Simulation summary

binary-encounter-Bethe (BEB) theory on G0W0 levels//ωB97X-D3(BJ) run on gaseous SbH2Me, name: dihydrido(methyl)antimony (remark: not checked against measurements) finished: kiz (Maxwellian, Te = 2 eV) = 4e-16 m³/s, kiz (Maxwellian, Te = 3 eV) = 2.9e-15 m³/s, kiz (Maxwellian, Te = 5 eV) = 1.7e-14 m³/s, kiz (Maxwellian, Te = 10 eV) = 7.6e-14 m³/s
PBEsol on r2SCAN geometries run on an extra Co atom in amorphous Si4O5N2, charge 0, mean over cells (remark: not checked against measurements; a learned potential made the glass; charge or spin leaves the guest in some cells; an electronic state is unsure; a lower path may be missing) finished: effective migration barrier over 10 Å, measured from the lowest site = 2.56 eV
BEEF-vdW on rescaled rev-vdW-DF2 geometries run on B adatom on Rh(110), 1.6 B atoms/nm², most stable site (remark: the same calculation in rev-vdW-DF2 missed its lab check on pure metals) finished: boron adsorption energy ΔE_ads referenced to BH3(g) − 3/2 H2(g) (negative values are exothermic) = -1.54 eV
hybrid DFT (HSE06) run on ZrHfO4 [No. 7], pair made of fluorine on the oxygen site and tantalum on the hafnium site (F_O–Ta_Hf), polar orthorhombic phase, Hf and Zr in alternate (001) planes, charge -1, spin 1/2, on the O site with 2 Hf and 2 Zr at a mean 2.19 Å, about C1 symmetry, nucleus: O with 2 Zr at 2.04 to 2.21 Å and 1 Hf at 2.11 Å, 3.56 Å from the atom with the most spin (remark: this charge is never the stable one) finished: ¹⁷O isotropic hyperfine coupling constant = -9.04 MHz, axial component of the ¹⁷O hyperfine tensor, (A∥ − A_iso)/2 = -2.75 MHz, ¹⁷O quadrupolar coupling constant CQ = 1.35 MHz, EFG asymmetry parameter η = 0.75, Voronoi spin population of the atom = 0.036 electrons, s-projected spin magnetization within the atom's PAW sphere = 0.001 electrons
BEEF-vdW on rev-vdW-DF2 geometries run on bare Pt(111) surface, ordered monolayer of the phosphonic acid C4H11O3P (R-PO(OH)2 → RPO3H* + ½ H2, R = butyl) (remark: not checked against measurements; a small difference, which magnifies errors) finished: ΔE per added molecule (3.75 → 4.28 molecules/nm², ΔE < 0 favorable) = 0.0 eV
LAK + Landauer transport run on molybdenum incorporated on nickel sites at the Σ9 symmetric tilt GB (plane (221), rotation axis [1-10]) in CsCl-type NiAl, 1.35 solute atoms per nm² (remark: the same calculation in r2SCAN missed its lab check on pure metals' clean boundaries; a lower structure may exist; may not be converged) finished: impurity-induced excess boundary resistance (resistance × area) = 0.12 fΩ m², area-normalized resistance = 1.30 fΩ m², average probability of electron reflection = 57.9 %, area-normalised Landauer conductance, G/A = 0.4451 ×10¹⁵ S/m²
hybrid DFT (HSE06) run on m-HfO2, pair made of sulfur on the oxygen site and a vacancy on the oxygen sublattice (S_O–V_O), charge -1, spin 1/2, on the O site with 3 Hf at a mean 2.08 Å and the O site with 3 Hf at a mean 2.08 Å, about C1 symmetry, nucleus: S with 4 Hf at 2.37 to 3.03 Å and 1 O at 2.72 Å, part of the defect, 2.37 Å from the atom with the most spin (remark: this charge is never the stable one; the isotropic part lacks core polarization) finished: isotropic component of the sulfur-33 hyperfine interaction = -3.18 MHz, b(³³S) [A∥ = a + 2b] = 0.68 MHz
rev-vdW-DF2 run on a 6-atom Co cluster on α-cristobalite SiO2(101) with 4.9 single silanols per nm², lowest form found, unreacted with the surface (remark: the same calculation in r2SCAN+rVV10 missed its lab check; may include a change of the surface itself; a much lower form may have been missed; rests on an intact structure that is metastable against reacting with the surface; a cluster changed between flat and heaped in this method; the flat form may be barely stable, or a saddle; the flat form isn't level) finished: cluster binding energy per atom vs. separated adatoms on the surface (positive = bound) = 2.35 eV, single-atom removal energy, referenced to an isolated adatom on the surface = 3.88 eV, E/atom above the bulk metal = 2.17 eV, binding energy per atom relative to free atoms (positive = bound) = 3.00 eV, E_4 + E_2 − EN (adsorbed clusters, N the total number of atoms) = 4.01 eV, E_3 + E_3 − EN (adsorbed clusters, N the total number of atoms) = 4.59 eV
r2SCAN+rVV10 run on SiMe3(NHSiMe3) adsorbed on hydroxylated wurtzite ZnO(0001), with 5.6 bridging OH per nm², coverage 0.92 per nm², intact (remark: the slab has an unscreened polarization field; a bond of the surface opens) finished: adsorbate net charge from Bader analysis = -0.01 e, change in vacuum level on adsorption = 0.46 eV
HSE06+D3(BJ)//r2SCAN+rVV10 run on a single Ga adatom on Si(100)-(2×1), with one Cl on each dimer atom (remark: the same calculation in r2SCAN+rVV10 missed its lab check on metal adatoms; D3's coefficients switch near this geometry; may depend on the cell and k-mesh) finished: Eb of the adatom relative to the free atom (negative = bound) = -1.831 eV
PBEsol at r2SCAN's lattice run on 4H-SiC, pair made of phosphorus on the silicon site and titanium on the silicon site (P_Si–Ti_Si), 4H polytype, charge +1, C1 symmetry, atom: the defect's P, with 4 C as neighbours finished: highest single-atom vibrational wavenumber with all other atoms frozen = 524 cm-1
hybrid DFT (HSE06) run on rutile TiO2, palladium on the titanium site (Pd_Ti), charge -2, spin 1, about D2h symmetry, nucleus: O with 2 Ti at 1.86 Å and 1 Pd at 2.10 Å, 2.1 Å from the atom with the most spin, mean of 2 alike finished: atomic p spin population ρp (PAW sphere) = 0.030 electrons
transition-state theory on r2SCAN+rVV10 run on Zn monomer on Re(0001) (remark: this method missed its lab check on barriers) finished: single-path hopping rate in the most favorable direction at 25 °C = 8.1e+09 s⁻¹, single-path hopping rate in the most favorable direction at 100 °C = 2.5e+10 s⁻¹, single-path hopping rate in the most favorable direction at 250 °C = 8.9e+10 s⁻¹
r2SCAN+rVV10 run on 7 at.% F-doped silica glass (SiOF) modeled as Si36F8O68, one NH3 molecule, at one cell's bottleneck, in a ring of 10 Si and 10 O atoms, centred 2.28 Å from the nearest atom of the undisturbed glass, closest contact H to O 2.07 Å, at the transition state (remark: the glass is a bond-switching model) finished: total Bader charge of the molecule = 0.04 e, maximum intramolecular bond length d_max = 1.021 Å, displacement of the most displaced atom of the amorphous host = 0.39 Å, glass strain energy = 0.39 eV
DFT (r2SCAN) run on amorphous oxide with a metal composition of In:Ga:Zn = 2:1:3, Zn atom (bonded to 4 O and 1 H; to 5 O without the defect; 2.02 Å from the defect) at an O vacancy with one H 3.7 Å away (charge +1; as H on metal; the missing O was bonded to 3 In and 2 Zn; the metals nearest to the vacant site are Zn at 2.2 Å, In at 2.2 Å, In at 2.3 Å, In at 2.5 Å and Zn at 2.5 Å) (remark: such values missed their lab check; a learned potential made the glass) finished: C_Q(⁶⁷Zn) = -27.4 MHz, EFG asymmetry parameter η = 0.33
RPBE on r2SCAN geometries run on RhSi [No. 62], interstitial tantalum atom (Ta_i) (remark: not checked against measurements; it pushes an atom of Rh off its site) finished: heat of solution of Ta from bulk tantalum = 3.52 eV
DFT (r2SCAN) run on amorphous oxide with a metal composition of In:Ga:Zn = 5:1:3, In atom (bonded to 5 O; 3.94 Å from the defect) at an O vacancy holding one H (charge -1; as H on metal; the missing O was bonded to 4 In; nearest metals In at 1.8 Å, In at 1.9 Å, In at 2.1 Å, In at 2.8 Å and Ga at 3.7 Å) (remark: not checked against measurements; a learned potential made the glass; it may ionize in a larger cell; metals trap two of the electrons, and in HSE06 such forms are almost never as stable as charge +1; without the cell's charged background, about 0.2 eV higher per unit of positive charge; with the core hole its sign may differ) finished: initial-state In 1s core-level shift (CLS) from the mean In binding energy in the defect-free film = 0.17 eV, defect-induced initial-state shift in the In 1s binding energy of the same atom = 0.14 eV
DFT (r2SCAN) run on Y at the Mo(110)/α-Al2O3(0001) coincidence interface with Al-terminated α-Al2O3, one solute atom per 0.77 nm², matched at 11:4 surface cells, rotated by 7.1°, Al2O3 strained by 2.4% and -3.9% (remark: this method missed its lab check; an idealized interface, with no sites tried inside the Al2O3; the cell's two interfaces act on each other across the thin layer) finished: Rice-Wang change in work of separation per solute atom, solute on the Mo fracture surface (negative if embrittling) = 0.23 eV, work of separation with solute minus that without, per area (solute on the Mo side of the fracture) = 0.05 J/m2
DFT-PBEsol run on zinc-blende GeSi, gold on the germanium site (Au_Ge), ordered model, charge +1 (remark: rough, as its electronic state depends on the k-points; the force constants are rough) finished: minimum principal value of the onsite force-constant tensor Φii of the gold atom = 8.5 eV/Å², on-site force constant of Au along the intermediate principal axis = 8.5 eV/Å², largest eigenvalue of the on-site force-constant matrix of Au = 13.6 eV/Å²
hybrid DFT (HSE06) run on AlGa7As8 [No. 216], nickel on the gallium site (Ni_Ga), an ordered alloy, on the 4a site with 4 As neighbours at a mean 2.46 Å (remark: this method missed its lab check) finished: highest stable charge state = 0.00 e
r2SCAN on HSE06 geometries run on monoclinic ZrO2 [No. 14], pair made of chlorine on the oxygen site and magnesium on the zirconium site (Cl_O–Mg_Zr), charge 0, spin 1/2, on the O site with 3 Zr at a mean 2.09 Å, about C1 symmetry, nucleus: Mg with 5 O at 1.95 to 2.45 Å and 1 Cl at 2.34 Å, part of the defect, 2.33 Å from the atom with the most spin (remark: this charge is never the stable one) finished: ²⁵Mg nuclear quadrupole coupling constant = -7.69 MHz, Voronoi spin population of the atom = -0.001 electrons
r2SCAN + harmonic transition-state theory run on HfN [No. 225], He_i migration (remark: not checked against measurements; most of the impurity would be trapped at vacancies, so a measured diffusivity would be lower) finished: log₁₀ D (D in m²/s) at 100 °C = -21.0, log₁₀ D (D in m²/s) at 400 °C = -14.4, log₁₀ D (D in m²/s) at 800 °C = -11.3, Arrhenius activation energy Ea of diffusion at 400 °C = 1.10 eV, common logarithm of the diffusion frequency factor D₀ in m²/s at 400 °C = -6.2
DFT (r2SCAN) run on Mg at the (20-21)[1-210] symmetric tilt grain boundary in hcp Ru, one solute atom per 0.72 nm² (remark: only its sign was checked against measurements; the host has moments that may be an artifact) finished: Rice-Wang ΔW_sep per solute, no solute migration to a better surface site after cleavage (< 0 embrittling) = -0.95 eV, change in work of separation per area, solute retained at the site exposed by cleavage = -0.21 J/m2
a mean-field microkinetic model on r2SCAN+rVV10//rev-vdW-DF2 (worse than guessing on published processes) run on thermal ALD-Ir on Ir(100) (precursor: Ir(MeCp)(chd), reactant: H2O), doses: 10 Pa for 2 s then 100 Pa for 10 s, with 5 s purges, chd: 1,3-cyclohexadiene (remark: this model missed its lab check; the precursor already loosens a ligand as it lands; the model has no sink for the precursor's carbon, so any that stays limits growth; no growth of Ir, with solid C favoured; that may be false, as this functional puts deposition too far uphill) finished: net Ir atom uptake per ALD cycle at 100 °C = 0.00 atoms/nm²
hybrid DFT (HSE06) run on orthorhombic ZrPbO3, hafnium on the lead site (Hf_Pb), on the 4g site with 4 O neighbours at a mean 2.50 Å (remark: spin-orbit coupling matters here, and is left out; less sure for a partly filled d or f shell; the host's gap is unsure) finished: charge-state transition level (0/2+) referenced to the VBM = 3.27 eV, charge-state transition level (0/2+) under the CBM = 0.65 eV
ωB97M-V//r2SCAN+rVV10 run on ScF3(100) (5-fold-coordinated site), reaction Sc(NMe2)2* + F* + HNMe2(g) → Sc(NMe2)3* + HF(g) at a top Sc atom (originally bonded to 5 F), 1.62 nm² cell (remark: not checked against measurements; a state may be metastable; includes a rearrangement of the surface) finished: reaction energy for uptake of the ligand = 1.68 eV
LDA + Kubo-Greenwood on PBEsol geometries run on a-Rh65Ta35, melt-quenched, atoms at rest (remark: the same calculation in r2SCAN missed its lab check on glasses; a learned potential made the glass) finished: ρ0 = 164 μΩ·cm
rev-vdW-DF2 run on a-InGaZnO4 with 6.9 surface OH sites per nm², band of the wag of CH2 bonded to C and N (mixed with the umbrella of CH3 bonded to C; 2 modes per cell) at the reacting site before the step O-H* + O-SiH2(NEt2)* → (O)2SiH2* + HNEt2 (earlier: SiH2(NEt2)2 binds at O-H and loses NEt2 as HNEt2), 1.2 nm² cell (remark: not checked against measurements; one small patch, and a learned potential made the glass) finished: infrared intensity per cell for polarization perpendicular to the surface = 6.7 km/mol
rev-vdW-DF2 run on solid Mg(tmeda)(hfac)2, molecular crystal, space group C2/c, 2 formula units per primitive cell (remark: this method missed its lab check on differences between like compounds; this functional's sublimation energies depend on the pseudopotentials) finished: solid-to-gas enthalpy change at 298 K = 116.4 kJ/mol
r2SCAN ΔSCF on r2SCAN+rVV10 geometries run on clean (111) facet of bixbyite-structured In2O3, F atom (bonded to 2 In of the surface) of reacted F2 (split into 2 × F (on In)), coverage 0.56 per nm² (remark: not checked against measurements; other products may be lower) finished: F 1s core-level shift (CLS) from F bonded to F in the free F2 molecule = -7.89 eV, initial-state contribution to the F 1s core-level shift relative to F bonded to F in gas-phase F2 = -4.64 eV, ΔBE_final-state(F 1s) relative to F bonded to F in F2(g) = -3.25 eV
hybrid DFT (HSE06) run on wurtzite AlN [No. 186], tungsten on the aluminum site (W_Al), charge 0, spin 3/2, about Cs symmetry, nucleus: W with 4 N at 2.00 to 2.18 Å, part of the defect and with the most spin (remark: the ground state is unsure) finished: Voronoi spin population of the atom = 1.961 electrons, s-projected spin magnetization within the atom's PAW sphere = 0.173 electrons, atomic p spin population ρp (PAW sphere) = 0.012 electrons, atomic d spin population ρd (PAW sphere) = 1.661 electrons, f-orbital spin population in the atom's PAW sphere = 0.002 electrons
r2SCAN+rVV10 + harmonic transition-state theory on rescaled rev-vdW-DF2 geometries and vibrations run on N out-diffusion at the W(110) surface, the most weakly bound atom of an adsorbed layer of 10.5 N atoms/nm² (6 per cell), with the others left on the surface, from its most stable site up to 2.15 Å deep to that on the surface (remark: not checked against measurements; the saddle leads to a state with another adatom moved) finished: common logarithm of the first-order rate constant (s⁻¹) at 200 °C = -0.7, common logarithm of the first-order rate constant (s⁻¹) at 300 °C = 1.7, common logarithm of the first-order rate constant (s⁻¹) at 400 °C = 3.4